{"formula": "NbMn", "sg": "R-3m", "xc": "revPBE", "remark": "doubtful: it includes the strain energy of another functional's geometry", "energy of formation [eV per atom]": 0.29}
{"formula": "monoclinic VHfS4", "sg": "P2/m, #10", "xc": "PBE+D3(BJ)", "energy of formation [eV per atom]": -1.27}
{"formula": "rutile TiO2", "expt.": "formation enthalpy = -942 kJ/mol (rutile, 298 K)", "xc": "PBEsol", "energy of formation [eV per atom]": -3.14}
{"formula": "monoclinic CdZn2O3", "sg": "Cm, #8", "xc": "RPBE", "energy of formation [eV per atom]": -1.26}
{"formula": "hexagonal La2Pd4Zn3Ge3", "sg": "P6/mmm, #191", "xc": "PBEsol", "energy of formation [eV per atom]": -0.64}
{"formula": "monoclinic In2B3AlAs6", "sg": "Cm, #8", "xc": "r2SCAN", "remark": "doubtful: it includes the strain energy of another functional's geometry", "energy of formation [eV per atom]": -0.02}
{"formula": "tetragonal WGeSi", "sg": "I4mm, #107", "xc": "PBE", "energy of formation [eV per atom]": -0.11}
{"formula": "MnFePtNi9", "sg": "P4mm", "xc": "PBEsol", "remark": "doubtful: it includes the strain energy of another functional's geometry", "energy of formation [eV per atom]": -0.06}
{"formula": "InGa2Al3As6", "sg": "Cm", "xc": "PBEsol", "energy of formation [eV per atom]": -0.34}
{"formula": "B2 KCl", "expt.": "KCl (Fm-3m): formation enthalpy = -437 kJ/mol, or -2.26 eV/atom (298 K)", "xc": "MS2", "remark": "doubtful: it includes the strain energy of another functional's geometry", "energy of formation [eV per atom]": -2.04}
{"formula": "tetragonal NaLiI6O16", "sg": "P-4, #81", "xc": "PBE", "energy of formation [eV per atom]": -0.56}
{"formula": "tetragonal InAlN2", "sg": "I-42d, #122", "xc": "MACE-MPA-0 (machine-learned potential)", "energy of formation [eV per atom]": -0.69}